Calculated properties

crystal & space group & case & method & remark & result \\
\hline
pyrite-type ZnO2 & - & -4.5% biaxial strain in the (001) plane & GGA-PBEsol & without LO-TO splitting & highest-frequency Γ mode without LO–TO splitting 894 1/cm \\
CaPd2AsP3 & Imm2 & - & PBEsol+DMFT & - & calculated band-gap energy 0.0 eV \\
NaAgPtH6 & P312 & - & M06-SX & - & calculated lowest direct bandgap 4.239 eV \\
RbC2N2Br & C2/m & - & EV93 & - & calculated lowest direct bandgap 5.564 eV \\
Sr2Pb4Sb3As & Cm & - & MACE-MPA-0 (machine-learned potential) & - & average volume per atom 36 A^3/atom \\
Cs2SeI4 & I4/mmm & - & optB88-vdW & - & calculated lowest direct bandgap 1.419 eV \\
InGaAl2AsPSb2 & P1 & - & MACE-MPA-0 (machine-learned potential) & - & average volume per atom 27 A^3/atom \\
BaSrRh4Ge2As2 & Amm2 & - & HSE & - & K_0 76 GPa \\